First-principles data

| compound | space group | system | functional | remark | result |
|---|---|---|---|---|---|
| HfZrO4 | Pc | Al on Zr's site next to a vacancy of O, polar orthorhombic phase, Hf and Zr in alternate (001) planes, charge +1, on the O site with 2 Zr at 2.04 to 2.16 Å and 1 Hf at 2.13 Å | r²SCAN | such values missed their lab check, which had only other elements | initial-state Zr 3d binding-energy shift from the perfect crystal (one atom 3.3 Å from the defect's centre) 0.09 eV |
| baddeleyite (ZrO<sub>2</sub>) | - | hafnium at the zirconium position (HfZr), charge 0 | r²SCAN | such values missed their lab check, which had only other elements | initial-state Zr 3d binding-energy shift from the perfect crystal (one atom 3.3 Å from the defect's centre) 0.00 eV; initial-state Zr 3d binding-energy shift from the perfect crystal (mean over 2 atoms 3.4 Å from the defect's centre) -0.01 eV; initial-state Zr 3d binding-energy shift from the perfect crystal (mean over 3 atoms 3.5 Å from the defect's centre) 0.00 eV; initial-state Zr 3d binding-energy shift from the perfect crystal (one atom 3.6 Å from the defect's centre) -0.01 eV; initial-state Zr 3d binding-energy shift from the perfect crystal (one atom 3.9 Å from the defect's centre) -0.01 eV |